Computed values

Ag$_2$ZnIn$_2$S$_5$ (C222$_1$, no. 20), neutral sulfur vacancy (V$_{S}$) / r2SCAN+rVV10 / change of the net moment by a vacancy: 0.00 μB
testibiopalladite (PdSbTe), neutral antimony vacancy (V$_{Sb}$) / DFT-r2SCAN / change of the net moment by a vacancy: 0.00 μB
Tl$_3$HoSe$_3$ (P2$_1$/m, no. 11), neutral thallium vacancy (V$_{Tl}$) / r2SCAN+rVV10 (remark: 4f moments left out) / change of the net moment by a vacancy: 0.00 μB
Dy$_4$Se$_7$ (P-4m2, no. 115), neutral selenium vacancy (V$_{Se}$) / DFT-r2SCAN (remark: 4f moments left out) / change of the net moment by a vacancy: 0.00 μB